{"compound": "Ca2Pt3CuAs4", "space_group": "C222", "method": "r2SCAN", "density of states N(E) averaged over approximately E_F ± 0.4 eV [states/eV per atom]": 0.331}
{"compound": "TiCr2", "space_group": "Fd-3m", "system": "point defect In_{Ti}, 1 of 8 replaced", "method": "LAK", "density of states N(E) averaged over approximately E_F ± 0.4 eV [states/eV per atom]": 0.690}
{"compound": "TcF2Cl2", "space_group": "Cmmm", "system": "neutral point defect Cl_{Tc}, periodic cell with 30 atoms", "method": "HSE06", "density of states N(E) averaged over approximately E_F ± 0.4 eV [states/eV per atom]": 0.463}
{"compound": "Zr4TiNbN6", "space_group": "P3m1", "system": "neutral point defect v_{Ti}, periodic cell with 48 atoms", "method": "BEEF-vdW", "density of states N(E) averaged over approximately E_F ± 0.4 eV [states/eV per atom]": 0.342}
{"compound": "VSn2", "space_group": "P6222", "method": "MGGAC", "density of states N(E) averaged over approximately E_F ± 0.4 eV [states/eV per atom]": 0.376, "spin polarization around the Fermi energy [%]": -26.09, "highest spin magnetic moment among all atomic sites [μB]": 1.223}
{"compound": "Pt4CuSe8", "space_group": "R-3m", "system": "point defect S_{Se} (3-fold site), 1 of 16 replaced", "method": "BLYP", "density of states N(E) averaged over approximately E_F ± 0.4 eV [states/eV per atom]": 0.269}
{"compound": "ζ-Cu10Sn3", "space_group": "P63/m", "method": "optB86b-vdW", "density of states N(E) averaged over approximately E_F ± 0.4 eV [states/eV per atom]": 0.230}
{"compound": "Ca2Sc2Sb2P", "space_group": "I4/mmm", "system": "neutral point defect P_{Sb}, periodic cell with 35 atoms", "method": "r2SCAN", "density of states N(E) averaged over approximately E_F ± 0.4 eV [states/eV per atom]": 0.573}
{"compound": "Ti2Ru3Ir3Al4", "space_group": "Imm2", "system": "neutral point defect Al_{Ru} (site 2 of 3), periodic cell with 24 atoms", "method": "SCAN", "density of states N(E) averaged over approximately E_F ± 0.4 eV [states/eV per atom]": 0.184}
{"compound": "TiCuAl", "space_group": "I4mm", "system": "neutral Cu vacancy, 27-atom cell", "method": "HISS", "density of states N(E) averaged over approximately E_F ± 0.4 eV [states/eV per atom]": 0.471}
{"compound": "zirconium monotelluride", "space_group": "P-6m2", "system": "point defect Ta_{Zr}, 1 of 18 replaced", "method": "r2SCAN", "density of states N(E) averaged over approximately E_F ± 0.4 eV [states/eV per atom]": 0.320}
{"compound": "TaNb2MoS8", "space_group": "Cm", "system": "neutral point defect Ta_{Nb} (site 1 of 2), periodic cell with 24 atoms", "method": "rVV10", "density of states N(E) averaged over approximately E_F ± 0.4 eV [states/eV per atom]": 0.601}
{"compound": "AlB2-type BaGa2", "method": "r2SCAN", "density of states N(E) averaged over approximately E_F ± 0.4 eV [states/eV per atom]": 0.510}
{"compound": "Zr3Fe", "space_group": "Cmcm", "system": "point defect Mn_{Fe}, 1 of 6 replaced", "method": "r2SCAN", "density of states N(E) averaged over approximately E_F ± 0.4 eV [states/eV per atom]": 1.171}
{"compound": "δ-Pd2Al3", "method": "OFR2", "density of states N(E) averaged over approximately E_F ± 0.4 eV [states/eV per atom]": 0.237}
{"compound": "Cr23C6", "space_group": "Fm-3m", "system": "point defect Mn_{Cr} (3-fold site), 1 of 23 replaced", "method": "LDA", "density of states N(E) averaged over approximately E_F ± 0.4 eV [states/eV per atom]": 0.898}
{"compound": "Hf3Te2", "space_group": "I4/mmm", "system": "point defect Ir_{Hf} (10-fold site), 1 of 15 replaced", "method": "r²SCAN+rVV10", "density of states N(E) averaged over approximately E_F ± 0.4 eV [states/eV per atom]": 0.483}
{"compound": "Ag9In5", "space_group": "P3m1", "system": "point defect Cd_{In} (site 4 of 5), 6.67% Cd doping", "method": "r2SCAN", "density of states N(E) averaged over approximately E_F ± 0.4 eV [states/eV per atom]": 0.309}
{"compound": "UOs2", "space_group": "P63/mmc", "system": "point defect La_{U}, 25% La doping", "method": "LDA", "density of states N(E) averaged over approximately E_F ± 0.4 eV [states/eV per atom]": 1.645, "net spin magnetic moment per cell [μB]": 0.000, "highest spin magnetic moment among all atomic sites [μB]": 0.000}
{"compound": "corundum-type vanadium(III) oxide", "space_group": "R-3c", "lab value": "ordered moment = 1.2 μB (for V)", "method": "rev-vdW-DF2", "density of states N(E) averaged over approximately E_F ± 0.4 eV [states/eV per atom]": 0.794, "spin polarization around the Fermi energy [%]": 48.31, "highest spin magnetic moment among all atomic sites [μB]": 1.122}
{"compound": "YFeC", "space_group": "P42/mmc", "system": "Sr substituting for Y, 1 in 8", "method": "HISS", "density of states N(E) averaged over approximately E_F ± 0.4 eV [states/eV per atom]": 0.223, "spin polarization around the Fermi energy [%]": 17.98, "highest spin magnetic moment among all atomic sites [μB]": 2.691}
{"compound": "Ta4W2Mo3", "space_group": "P-3m1", "system": "point defect Hf_{Ta} (next to 7 Mo, 4 Ta and 3 W), 6.25% Hf doping", "method": "r2SCAN", "density of states N(E) averaged over approximately E_F ± 0.4 eV [states/eV per atom]": 0.651}
{"compound": "Ir2Co2PtAl5", "space_group": "C2/m", "method": "PBEsol", "remark": "doubtful: it relaxed to a cell whose proportions differ from the given one's by over 8%", "density of states N(E) averaged over approximately E_F ± 0.4 eV [states/eV per atom]": 0.364}
{"compound": "Nb9Mo7", "space_group": "Pm-3m", "system": "point defect Ta_{Nb} (next to 8 Nb), 1 of 18 replaced", "method": "r²SCAN+SOC", "density of states N(E) averaged over approximately E_F ± 0.4 eV [states/eV per atom]": 0.751}
{"compound": "In3Au4Sb3Bi2", "space_group": "Cm", "system": "neutral point defect Sb_{In} (site 1 of 3), periodic cell with 36 atoms", "method": "HSE06", "density of states N(E) averaged over approximately E_F ± 0.4 eV [states/eV per atom]": 0.329}
{"compound": "SrMgPdSi2", "space_group": "I-4m2", "method": "r2SCAN", "density of states N(E) averaged over approximately E_F ± 0.4 eV [states/eV per atom]": 0.326}
{"compound": "Zr3Co2PtAl3", "space_group": "P-62m", "method": "r2SCAN", "density of states N(E) averaged over approximately E_F ± 0.4 eV [states/eV per atom]": 0.551}
{"compound": "HfNb4C3", "space_group": "P63/mmc", "system": "point defect N_{C} (site 2 of 2), 16.7% N doping", "method": "r²SCAN+SOC", "density of states N(E) averaged over approximately E_F ± 0.4 eV [states/eV per atom]": 0.568}
{"compound": "CaMgCu", "space_group": "P21/c", "system": "Li substituting for Mg, 1 in 8", "method": "r²SCAN+SOC", "density of states N(E) averaged over approximately E_F ± 0.4 eV [states/eV per atom]": 0.524}
{"compound": "Ca2Ag5Zn2", "space_group": "P4/mmm", "system": "Cd substituting for Zn, 1 in 8", "method": "r2SCAN", "density of states N(E) averaged over approximately E_F ± 0.4 eV [states/eV per atom]": 0.366}
{"compound": "NiCuAl3", "space_group": "R3m", "method": "N12", "density of states N(E) averaged over approximately E_F ± 0.4 eV [states/eV per atom]": 0.363}
{"compound": "AgCu2", "space_group": "C2/m", "system": "neutral Cu-on-Ag antisite (12-fold site), 36-atom cell", "method": "HSE12s", "density of states N(E) averaged over approximately E_F ± 0.4 eV [states/eV per atom]": 0.240}